free-standing (101) slab of polar orthorhombic (Pca21) Hf0.5Zr0.5O2 with 8 cation layers, spontaneous polarization along c, Hf and Zr on alternating atomic planes, 2:1 Cl-for-O exchange, 1 O replaced per 37 Å² of each surface
functional: r2SCAN on r2SCAN+rVV10 geometries
remark: not checked against measurements
bulk energy difference ΔE, parent phase minus monoclinic (P21/c) phase: 54.6 meV per cation

clean AlN(10-10) surface, Zn atom (in C2H5Zn; bonded to C, and to N of the surface) of the adsorbed product of the step ZnEt2 → ZnEt* + Et*, adsorbed at an areal density of 1.08/nm²
functional: HSE06 ΔSCF on r2SCAN+rVV10 geometries
remark: not checked against measurements; the product may have lower forms
Zn 2p3/2 XPS shift relative to Zn bonded to 2 C in diethylzinc vapor: -0.88 eV

monoclinic HfO2(-111) hydroxylated to 2.3 bridged and 2.3 terminal OH groups/nm², surface Hf atom (bonded to 6 O, and to O of the adsorbate; 1.5 Å below the adsorbate-free surface's top heavy atom; one of 2 alike) beside intact adsorbed Hf(OiPr)4, adsorbed at an areal density of 0.57/nm²
functional: HSE06 ΔSCF on r2SCAN+rVV10 geometries
remark: its lab check passed, but had no case like this; less sure for a transition metal in a compound
Hf 4f7/2 BE shift from the substrate signal: 0.04 eV

the reaction NH3* + Br* → NH2* + HBr* on Al-terminated D023-ZrAl3(110)
functional: RPBE//rev-vdW-DF2
E_act vs. separately adsorbed reactants: 1.61 eV

SiHI2 on the Si-terminated (10-12) surface of NbSi2 precovered with 5.2 I/nm², surface cell area 1.53 nm²
functional: RPBE//rev-vdW-DF2
remark: the same calculation in rev-vdW-DF2 missed its lab check on clean surfaces; the surface itself rearranges; an adsorbed state may be short-lived
weakening of adsorption relative to the clean surface (positive if weaker): 0.95 eV

hexagonal tantalum(III) nitride (space group P-62m, No. 189), vacancy-mediated aluminum diffusion, on the Ta sublattice, in a pair with one Ta vacancy
functional: r²SCAN
remark: this method missed its lab check; may not be converged with the cell's size
diffusion activation energy at constant vacancy concentration: 4.05 eV

orthorhombic (Pca2_1) ZrO2(001) ferroelectric capacitor with Mo(110) electrodes at zero bias, t = 10 cation planes, Mo (bcc) strained to film, abrupt, single-domain, P relative to Fm-3m fluorite
functional: PBEsol with a finer k-mesh on r2SCAN+rVV10 geometries
remark: the same calculation in r2SCAN+rVV10 missed its lab check; includes any change in the interface's bonding
change in electron Schottky barrier height on polarization reversal (P away from minus toward the electrode): 0.01 eV

amorphous indium gallium zinc oxide with an atomic ratio of In:Ga:Zn = 2:1:1, O atom (neighbours In at 2.09 Å (which has 5 O), In at 2.13 Å (4 O), In at 2.29 Å (6 O), In at 2.30 Å (6 O); 2.55 Å from the defect) at an O vacancy (charge +2; the missing O was bonded to 3 In; nearest metals In at 2.2 Å, In at 2.5 Å, Ga at 2.7 Å, Zn at 2.7 Å and Zn at 2.8 Å)
functional: LAK with a full core hole on r2SCAN geometries
remark: such values missed their lab check; a learned potential made the glass; includes a lasting rearrangement of the glass
E_onset(with defect) − E_onset(without defect) for the same atom's O K-edge absorption: -0.39 eV
O K-edge NEXAFS centroid shift referenced to the same atom without the defect: -0.11 eV

a-HfAl2O5, reaction Hf-O + H2 → Hf-H + H-O of one molecule with one Hf-O bond, single 1.93 Å bond picked for low TS energy, attacked Hf 7-fold coordinated by O, leaving O 2-fold coordinated by Hf, bond angle at that O 150°
functional: transition-state theory on r2SCAN+rVV10
remark: not checked against measurements; a learned potential made the glass; rough, as the saddle's unstable mode wasn't resolved; the attacked bond doesn't fully break; no tunnelling or back reaction
decadic logarithm of the kinetic prefactor in s⁻¹ with the zero-point vibrational term at 25 °C: 12.7
decadic logarithm of the kinetic prefactor in s⁻¹ with the zero-point vibrational term at 400 °C: 12.5
decadic logarithm of the kinetic prefactor in s⁻¹ with the zero-point vibrational term at 900 °C: 12.3

aqueous [Zr(C2H5O2)(OH)(H2O)5]²⁺, distorted capped octahedral, singlet, ligand bound by 1 alcohol O, protonated at alcohol O; ligand, in any protonation state: ethylene glycol
functional: B3LYP-D4/C-PCM with no outer waters
bond distance d(O–H) for the H with the most positive atomic charge: 0.972 Å
zero-point energy (ZPE): 561.0 kJ mol⁻¹
Zr coordination number: 7

(111) surface of TiN with a full NH overlayer where the next nitrogen layer would lie, surface N atom (bonded to 3 Ti, and to Ti of the adsorbate; level with the adsorbate-free surface's top heavy atom) beside the adsorbed product of the step N-H* + TiI4 → N-TiI3* + HI, adsorbed at an areal density of 1.08/nm²
functional: r2SCAN on r2SCAN+rVV10 geometries
remark: an idealized termination; the product may have lower forms
initial-state Bader charge of N (no core hole): -1.49 e
Bader atomic charge q(N) in the core-hole final state, hole charge counted: -1.32 e

cubic germanium (space group Fd-3m, No. 227), Si_Ge at the perfect screw dislocation, Burgers vector 1/2⟨110⟩, line along ⟨110⟩, core structure: glide set, reconstructed with a double period, one defect per 16.1 Å of line
functional: dielectric-dependent r2SCAN hybrid on r2SCAN geometries
remark: the same calculation in r2SCAN missed its lab check in Si; only the best place tried, as it's hardly bound or is repelled; an electronic state is unsure
dislocation binding energy of the defect with charge 0, positive if attractive: 0.02 eV

Ir(cyclo[C(CH2CH2)CHCHCHCH])(chd)* → Ir(chd)* + cyclo[C(CH2CH2)CHCHCHCH]* on Ir(100), chd: 1,3-cyclohexadiene
functional: RPBE//rev-vdW-DF2
remark: an adsorbate's ring lies on the surface, and has nearly left its metal
transition-state energy relative to the adsorbed reactant: 0.91 eV

reaction Co(tmeda)Cl2* + SiH3* → Co(tmeda)Cl* + SiH3Cl* on Co/Si-terminated CoSi2(110), tmeda: tetramethylethylenediamine
functional: rev-vdW-DF2
remark: this method missed its lab check; only an estimate, as no saddle converged; further bonds break past the saddle
E_act vs. separately adsorbed reactants: 0.68 eV

Ga_Al near the Al2O3/GaN(0001) interface, 4.9 Å into the amorphous Al2O3 from interface 2, the N face, (000-1), of GaN against Al2O3, at a site bonded to 5 O, Fermi level at the VBM of GaN, against α-Ga and fcc Al
functional: r²SCAN
remark: one site in one model; includes a wider rearrangement of the stack; not checked against measurements
formation energy for a defect charge of -1: 7.60 eV

single Ir atom on suspended single-layer 1T-TiS2 with one V_S in the top face
functional: r2SCAN+rVV10
remark: this method missed its lab check
energy relative to an adatom on the pristine sheet at the transition state for passing through: 1.05 eV